Calculated properties

GdAu2Si2 (I4/mmm) was studied in HSE12s, where its calculated E_gap equals 0.00 eV.
Within r²SCAN, PdSeS (P213) is found to have a calculated E_gap of 0.00 eV. In the lab, PdSeS (PdS2 type) shows a band gap of 0.65 eV.
GdYCuO4 (Cmcm, orthorhombic) was studied in HSE, where its calculated E_gap equals 0.00 eV.
GeSiO4 (Pc, monoclinic) was studied in PBE0@PBE, where its calculated E_gap equals 7.13 eV.
Ba2Sn2S5O (I4/mmm, tetragonal) was studied in HSE, where its calculated E_gap equals 0.00 eV.
Within HSE, the (110) MnFeGa surface (I4mm, tetragonal) (7.3 Å film) is found to have a calculated E_gap of 0.00 eV.
Within DFT-LDA, Fr2AsOF5 (I4mm, tetragonal) is found to have a calculated E_gap of 3.24 eV.
Within HSE, the (100) CoAg3Cu2 surface (C2/m, monoclinic) (12.3 Å film) is found to have a calculated E_gap of 0.00 eV.
Within vdW-DF-cx+SOC, Na2MnH6 (Fm-3m) is found to have a calculated E_gap of 1.80 eV.
Within r2SCAN+SOC, CsCl-type LuCd is found to have a calculated E_gap of 0.00 eV.
the (100) Pt2Cu5Ge surface (Pbam, orthorhombic) (5.2 Å film) was studied in HSE, where its calculated E_gap equals 0.00 eV.
the (11-20) Ti3Co2Cu surface (P-3m1, trigonal) (8.4 Å film) was studied in r²SCAN (remark: doubtful), where its calculated E_gap equals 0.00 eV.
Within HSE, YZrZn2 (P4/mmm, tetragonal) is found to have a calculated E_gap of 0.00 eV.
Ga6NSb3As2 (Pm, monoclinic) was studied in MN12-SX, where its calculated E_gap equals 0.00 eV.
Within PBEsol+DMFT, a thin film exposing the (10-10) face of Y2Pt4InAl (about 8 Å thick, with Co for the outermost Pt) is found to have a calculated E_gap of 0.00 eV.
the (110) TiS surface (I41md, tetragonal) (11.3 Å film) was studied in rev-vdW-DF2 (remark: doubtful: the gap is so narrow that the bands may be crossed or inverted), where its calculated E_gap equals 0.04 eV.
Within HSE, the (10-10) BaNi2Ge surface (P63/mmc, hexagonal) (7.1 Å film) is found to have a calculated E_gap of 0.00 eV.
Within r²SCAN, the (110) surface of MgAgSn (F-43m) (18.2 Å film) is found to have a calculated E_gap of 0.00 eV.
Within r²SCAN, Ni5PtAl2 (I4/mmm) is found to have a calculated E_gap of 0.00 eV.
the (11-20) Hf4InC2As surface (P-6m2, hexagonal) (6.7 Å film) was studied in GGA-PBEsol, where its calculated E_gap equals 0.00 eV.
Within GGA-PBEsol, KSnH (P21/m) is found to have a calculated E_gap of 0.45 eV.
the (010) Sc2Ga3AlN6 surface (Cmmm, orthorhombic) (6.4 Å film) was studied in r2SCAN+rVV10, where its calculated E_gap equals 0.37 eV.
MnPtRhPd6 (Cm, monoclinic) was studied in HISS (remark: not the ground state), where its calculated E_gap equals 0.00 eV.
Within N12, the (001) Pt3Sn2 surface (Pnma, orthorhombic) (8.8 Å film) is found to have a calculated E_gap of 0.00 eV.